First-principles data

the gas-phase reaction WF6 + Si(OH)3(Si(OH)3) → W(Si(OH)3)F5 + SiF(OH)3, second reactant: a molecular model of an oxygen vacancy, which is an Si-Si bond; surface modeled: silica | PBE0-D3(BJ)//ωB97X-D3(BJ) (remark: not checked against measurements) | reaction enthalpy at 298 K -17.6 kJ/mol